DFT results

## gallium aluminum nitride (GaAl<sub>5</sub>N<sub>6</sub>) (R32, #155)
MACE-MPA-0+D3(BJ) (machine-learned potential) results
Hill shear modulus: 117.7 GPa
E<sub>Hill</sub>: 301.2 GPa
elastic tensor component C<sub>11</sub>: 396.4 GPa
elastic tensor component C<sub>12</sub>: 237.3 GPa
elastic tensor component C<sub>13</sub>: 148.2 GPa
elastic tensor component C<sub>33</sub>: 267.8 GPa

## potassium sodium bismuth oxide (KNaBi<sub>2</sub>O<sub>6</sub>) (R3, #146)
SevenNet-0 (machine-learned potential) results
Hill shear modulus: 21.88 GPa
E<sub>Hill</sub>: 57.15 GPa
elastic tensor component C<sub>11</sub>: 117.7 GPa
elastic tensor component C<sub>12</sub>: 58.52 GPa
elastic tensor component C<sub>13</sub>: 21.72 GPa
elastic tensor component C<sub>33</sub>: 53.93 GPa

## half-Heusler ScPtSb (F-43m, #216)
SevenNet-l3i5 (machine-learned potential) results
Hill shear modulus: 35.62 GPa
E<sub>Hill</sub>: 95.38 GPa
elastic tensor component C<sub>11</sub>: 145.0 GPa
elastic tensor component C<sub>12</sub>: 75.43 GPa
elastic tensor component C<sub>44</sub>: 36.21 GPa
Poisson's ratio (Voigt–Reuss–Hill average): 0.339

## strontium hydride (SrH<sub>2</sub>) (Pnma, #62), in the BaH<sub>2</sub> lattice
vdW-DF-C09 results
Hill shear modulus: 15.22 GPa
E<sub>Hill</sub>: 34.05 GPa
Poisson's ratio (Voigt–Reuss–Hill average): 0.118
isotropic aggregate V<sub>P</sub>: 3.558 km/s
speed of sound (shear waves, polycrystal): 2.341 km/s

## yttrium scandium gallium oxide (YScGa<sub>2</sub>O<sub>6</sub>) (R3, #146)
MACE-MPA-0 (machine-learned potential) results
Hill shear modulus: 66.45 GPa
E<sub>Hill</sub>: 175.3 GPa
elastic tensor component C<sub>11</sub>: 277.7 GPa
elastic tensor component C<sub>12</sub>: 130.5 GPa
elastic tensor component C<sub>13</sub>: 104.5 GPa
elastic tensor component C<sub>33</sub>: 231.8 GPa

## 2H-ZnSe
DFT-PBEsol results
Hill shear modulus: 28.05 GPa
E<sub>Hill</sub>: 73.50 GPa
elastic tensor component C<sub>11</sub>: 104.8 GPa
elastic tensor component C<sub>12</sub>: 49.70 GPa
elastic tensor component C<sub>13</sub>: 37.33 GPa
measured: ZnSe (F-43m): shear modulus 29.1 GPa; ZnSe (zinc blende, F-43m): Young's modulus 67.3 GPa

## scandium indium gallium nitride (Sc<sub>2</sub>InGa<sub>2</sub>N<sub>5</sub>) (R-3m, #166)
PET-MAD-S 1.6 (machine-learned potential) results
Hill shear modulus: 110.2 GPa
E<sub>Hill</sub>: 283.1 GPa
elastic tensor component C<sub>11</sub>: 404.8 GPa
elastic tensor component C<sub>12</sub>: 152.9 GPa
elastic tensor component C<sub>13</sub>: 100.4 GPa
elastic tensor component C<sub>33</sub>: 447.1 GPa

## hafnium titanium nitride (HfTi<sub>5</sub>N<sub>6</sub>) (P2/m, #10)
PET-OMat-S (machine-learned potential) results
Hill shear modulus: 150.6 GPa
E<sub>Hill</sub>: 379.4 GPa
Poisson's ratio (Voigt–Reuss–Hill average): 0.260
isotropic aggregate V<sub>P</sub>: 8.173 km/s
speed of sound (shear waves, polycrystal): 4.657 km/s
θ<sub>D</sub>^el: 715.3 K